Calculated properties

| crystal | case | functional | remark | Eth (thermochemical, 0 K) [eV] |
|---|---|---|---|---|
| gas-phase dissociative ionization e⁻ + Te(OMe)2 → Te(OMe) + OCH3⁺ (rearranged) + 2 e⁻ | - | CCSD(T)//ωB97X-D3(BJ) | not checked against measurements | 9.60 |
| the gas-phase ion-pair formation e⁻ + SiCl2Br2 → SiClBr2⁺ + Cl⁻ + e⁻ | - | B2GP-PLYP-D3(BJ)//ωB97X-D3(BJ) | not checked against measurements | 8.61 |
| the gas-phase ion-pair formation e⁻ + CHFClBr → CHFBr⁺ + Cl⁻ + e⁻ | - | B2GP-PLYP-D3(BJ)//ωB97X-D3(BJ) | not checked against measurements | 8.12 |
| gas-phase ion-pair formation e⁻ + NEt2 → CH3CH2NCH2⁺ + CH3⁻ + e⁻ | parent molecule: diethylaminyl radical | ωB97M-V//ωB97X-D3(BJ) | not checked against measurements | 9.82 |